DFT results

Crystal  Space group  Case  Theory  Remark  Result
BaSrHfZrO6  R-3m  uniaxially strained by +2% along [1-100], zero transverse strain  PET-MAD-S 1.6 (machine-learned potential)  -  energy relative to the unstrained structure 4.921 meV/atom; σ (uniaxial, tension positive) 5.398 GPa
ScSnGeSbSe5  P3m1  (0001)-plane biaxial strain: +2%, cell clamped out of plane  DFT (LDA)  doubtful: it includes the strain energy of another functional's geometry  energy relative to the unstrained structure 36.05 meV/atom
Ge2PbC3  P3m1  -1.5% uniaxial strain along [0001]  MACE-MPA-0 (machine-learned potential)  doubtful: it relaxed to a cell whose proportions differ from the given one's by over 8%  energy relative to the unstrained structure 1.168 meV/atom; σ (uniaxial, tension positive) -1.718 GPa
MgSO4  Cmcm  -1% biaxial strain in the (001) plane  DFT (r2SCAN)  -  energy relative to the unstrained structure 1.764 meV/atom; average in-plane stress (tensile positive) -2.203 GPa
LiAsF6  R-3  uniaxial strain ε = -2% along [11-20]  PET-OMAD-S (machine-learned potential)  -  energy relative to the unstrained structure 0.431 meV/atom; σ (uniaxial, tension positive) -0.581 GPa
In4GaP2As3  Imm2  (100)-plane biaxial strain: +3%, cell clamped out of plane  MACE-MPA-0 (machine-learned potential)  -  energy relative to the unstrained structure 20.03 meV/atom; average in-plane stress (tensile positive) 3.663 GPa
YMnBi2  I4/mmm  +4.5% (100) biaxial strain  MACE-MPA-0 (machine-learned potential)  -  energy relative to the unstrained structure 22.83 meV/atom; average in-plane stress (tensile positive) 2.950 GPa
SnGe9Si6  P3m1  (0001)-plane biaxial strain: +2.4%, cell clamped out of plane  DFT (PBE)  -  energy relative to the unstrained structure 13.63 meV/atom; average in-plane stress (tensile positive) 3.754 GPa
Pr2O3  P-3m1  uniaxial strain ε = +1.5% along [1-100]  SevenNet-0 (machine-learned potential)  -  energy relative to the unstrained structure 0.697 meV/atom; σ (uniaxial, tension positive) 0.919 GPa
Sr2TiSnO6  I4/m  uniaxial strain ε = +1.6% along [001]  DFT (PBEsol)  -  energy relative to the unstrained structure 2.280 meV/atom; σ (uniaxial, tension positive) 3.730 GPa
Ti4GaAl3  Pmmm  +0.5% (010) biaxial strain  MACE-MPA-0 (machine-learned potential)  -  energy relative to the unstrained structure 0.602 meV/atom; average in-plane stress (tensile positive) 1.220 GPa
Ta2O5  Cm  [100], [010] shear strain component = +4.5%  DFT (r2SCAN)  -  energy relative to the unstrained structure 5.030 meV/atom; σ_shear 2.751 GPa
SnPtSe4  -  free-standing 2D crystal, biaxial in-plane strain ε = +2%  DFT (PBEsol)  -  energy relative to the unstrained structure 8.517 meV/atom; average in-plane stress σ_2D (+ tensile, − compressive) 1.616 N/m
wurtzite BeO  -  [0001], [11-20] shear strain component = +1.12%  DFT (PBE)  -  energy relative to the unstrained structure 0.742 meV/atom; σ_shear 2.767 GPa
4H-SiC  P63mc  +0.75% biaxial strain in the (0001) plane  GFN1-xTB (tight binding)  -  energy relative to the unstrained structure 1.926 meV/atom; average in-plane stress (tensile positive) 3.592 GPa
Ge2Sb2Se2Te3  Cm  (100)-plane biaxial strain: +1.5%, cell clamped out of plane  DFT (PBEsol)  -  energy relative to the unstrained structure 4.019 meV/atom; average in-plane stress (tensile positive) 1.588 GPa